First-principles data

Task: estimate the HSE result for substitutional carbon (C_O) with additional hydrogen near the a-HfO₂/a-InGa₃Zn₂O₈ heterointerface (6.8 Å from interface 2 on the amorphous InGa₃Zn₂O₈ side) (remark: one site in one model; one charge is only metastable; the glass itself may hold the carrier; the passivant doesn't stay bonded at the defect; includes a wider rearrangement of the stack; an unsure charge correction; its depth differs with its charge; this method missed its lab check).
Answer: ε(+7/+5) − E_VBM, a-InGa₃Zn₂O₈ 2.90 eV

Task: estimate the HISS result for N_O defect near the interface between amorphous Al₂O₃ and the amorphous InGa₃Zn₂O₈ beneath it (0.2 Å from interface 1 on the amorphous InGa₃Zn₂O₈ side) (remark: one site in one model; the glass itself may hold the carrier; the same calculation in HSE06 missed its lab check).
Answer: ε(0/-1) − E_VBM, a-InGa₃Zn₂O₈ 3.19 eV